Simulation summary

| Formula | Symmetry | Case | Functional | Remark | Result | measured |
|---|---|---|---|---|---|---|
| tetragonal HfSnO4 | I41/a | - | MS2 | - | volume 11.1 Å³/atom | - |
| wurtzite InN | P63mc | - | DFT-PBEsol | - | lowest optical phonon at the zone centre (negative if imaginary) 83.85 cm⁻¹ | - |
| tetragonal SnPbGe2 | P-4m2 | uniaxial strain ∥ [100]: +1.5%, transverse dimensions constant | PBE+D3(BJ) | - | density of states within about 0.2 eV of the Fermi level 0.139 states/eV per atom | - |
| YGa3 | Pm-3m | on the lattice of YAl3 | DFT-r2SCAN | - | elastic constant C44 41.85 GPa; Poisson's ratio (Hill average) 0.258; longitudinal speed of sound in a polycrystal 4.497 km/s; transverse speed of sound in a polycrystal 2.570 km/s; elastic Debye temperature 318.0 K | - |
| trigonal PbSi3 | P-3m1 | constrained to the SnSi3 lattice | DFT-PBEsol | - | mean distance to the nearest neighbour 2.400 Å; mean distance from the Pb site to its 4 nearest neighbours 2.570 Å | - |
| tetragonal La2MnSiO6 | P4/mmm | - | DFT-PBEsol | - | formation energy -2.86 eV/atom | - |
| alpha-iron | - | - | PET-OMat-S (machine-learned potential) | - | bulk modulus 122 GPa | bulk modulus 168 GPa (α, 300 K) |
| K2La2SiC3O12 | Pm | +0.75% biaxial strain in the (001) plane | DFT-PBEsol | doubtful | hole mass (harmonic mean over directions) 2.463 m_e | - |